Formula  Symmetry  System  Method  Remark  ¹⁷O isotropic hyperfine coupling constant [MHz]  Electron–nuclear dipolar coupling constant T for ¹⁷O (A∥ = A_iso + 2T) [MHz]  Oxygen-17 quadrupole coupling constant (QCC) [MHz]  Site spin magnetisation (Voronoi-cell integration) [electrons]
HfSiO4  I41/amd  F on O's site next to Y on Hf's site, charge -1, spin 1/2, about Cs symmetry, nucleus: O with 1 Si at 1.63 Å and 2 Hf at 2.10 to 2.16 Å, 1.63 Å from the atom with the most spin  DD-PBE0 on HSE06 geometries  this charge is never the stable one  -96.8  -10.2  -2.52  0.073
rock-salt MgO  -  Re_Mg, charge +3, spin 1, about D4h symmetry, nucleus: O with 6 Mg at 2.04 to 2.14 Å, 4.68 Å from the atom with the most spin, mean of 8 alike  PBEsol on HSE06 geometries  -  -0.30  -0.23  -0.27  0.002